r²SCAN+rVV10 predicts that Cu2GeTe2Se (space group Cmc2_1) has a shear modulus G of 26 GPa and a modulus of elasticity of 68 GPa.

DFT (r2SCAN) gives Al9As8N (space group P1) a shear modulus G of 48 GPa and a modulus of elasticity of 121 GPa.

DFT (r2SCAN) predicts that ScCo2Si2 (space group I4/mmm) has a shear modulus G of 106 GPa and a modulus of elasticity of 263 GPa.

r²SCAN+rVV10 predicts that half-Heusler MgCuSb (space group F-43m) has a shear modulus G of 45 GPa and a modulus of elasticity of 113 GPa.

DFT (r2SCAN) gives HfBeB (space group P6_3/mmc) a shear modulus G of 173 GPa and a modulus of elasticity of 397 GPa.

r²SCAN+rVV10 predicts that C3O2S2F4 (space group P2_1/c) has a shear modulus G of 5 GPa and a modulus of elasticity of 13 GPa.

r²SCAN+rVV10 gives CsAgZrTe3 (space group P2_1/m) a shear modulus G of 13 GPa and a modulus of elasticity of 33 GPa.

DFT (r2SCAN) predicts that Cu2PSe3 (space group C2/m) has a shear modulus G of 27 GPa and a modulus of elasticity of 69 GPa.

DFT (r2SCAN) predicts that La4Ti9Si4O30 (space group C2/m) has a shear modulus G of 69 GPa and a modulus of elasticity of 180 GPa.

DFT (r2SCAN) predicts that MnTe2 (space group Pnnm) has a shear modulus G of 22 GPa and a modulus of elasticity of 56 GPa.

DFT (r2SCAN) gives η-AuSn4 (space group Ccce) a shear modulus G of 16 GPa and a modulus of elasticity of 45 GPa. When AuSn4 (orthorhombic, Aea2) is measured, the Young's modulus is 71 GPa.

DFT (r2SCAN) gives Sr2Pt4P3 (space group I-4m2) a shear modulus G of 36 GPa and a modulus of elasticity of 99 GPa.

DFT (r2SCAN) gives Sm3Ni6Ga2 (space group Im-3m) a shear modulus G of 50 GPa and a modulus of elasticity of 128 GPa.

DFT-PBEsol predicts that ZrNi3Ge2 (space group C2/m) has a shear modulus G of 66 GPa and a modulus of elasticity of 177 GPa.

DFT (r2SCAN) predicts that NbIr5 (space group Cmmm) has a shear modulus G of 209 GPa and a modulus of elasticity of 521 GPa.

r²SCAN+rVV10 gives Sr2Sc2(B2O5)(BO3)2 (space group P-1) a shear modulus G of 53 GPa and a modulus of elasticity of 138 GPa.